Simulation summary

When V on C's site in 4H-SiC [P63mc] (4H polytype, quasi-cubic (k) C site, charge +3, V relaxed off the site, like an interstitial beside a vacancy, no free-carrier scattering, averaged over directions) is calculated with PBEsol (partly with r²SCAN force constants) + T-matrix and Boltzmann transport (remark: the same calculation in r2SCAN missed its lab check on dopants that give free carriers; the defect's scattering is probably a little low; from a small supercell, whose images affect the defect strongly), the 300 K lattice thermal conductivity at a defect density of 1E17 cm-3 is 421 W/m-K, the κph (T = 300 K, n_def = 1 × 10¹⁸ cm⁻³) is 394 W/m-K, the κL at room temperature with 1 × 10¹⁹ defects/cm³ is 282 W/m-K and the κph (T = 300 K, N_def = 1 × 10²⁰ cm⁻³) is 130 W/m-K.